formula, system, functional, remark, result
AlCl₄ on Al/Cu-terminated θ-CuAl₂(101), -, r2SCAN+rVV10//rev-vdW-DF2, "the same calculation in rev-vdW-DF2 missed its lab check; some starts fell apart, so it may be short-lived", "ΔEf (vs. Al(s), HCl(g), H₂(g)) -5.86 eV"
low-cristobalite SiO₂(101) with 4.9 single silanol groups per square nanometre, "reaction O-Co(C5H5)* + H2 → O-CoH* + CpH (co-reactant's ligand exchange; following O-H* + CoCp2 → O-Co(C5H5)* + CpH; the grafted Co is bonded to one O and one OH of the surface), 1.63 nm² slab cell", r2SCAN+rVV10, not checked against measurements; the reference surface isn't in its lowest form, desorption energy of the gas-phase product 1.15 eV
Sn on Ga's site with added H near the interface of amorphous SiO2 on β-Ga2O3(-201), "interface 1, 2.6 Å deep in β-Ga₂O₃", HISS, one site in one model; shallow levels aren't counted; includes a wider rearrangement of the stack, "lowest-formation-energy charge state, EF at VBM of β-Ga₂O₃ 2 e; most stable charge state q with Fermi level at the conduction-band minimum of β-Ga₂O₃ 0.00 e"
(111) face of bare nickel, "ordered monolayer of the carboxylic acid C7H5F9O2 (R-COOH → RCOO* + ½ H2, R = 1H,1H,2H,2H-perfluorohexyl)", BEEF-vdW on rev-vdW-DF2 geometries, "not checked against measurements; a small difference, which magnifies errors", reaction energy per additional molecule as coverage goes from 2.40 to 2.75 nm⁻² (negative if favourable) -0.6 eV; reaction energy per additional molecule as coverage goes from 2.75 to 3.21 nm⁻² (negative if favourable) -1.9 eV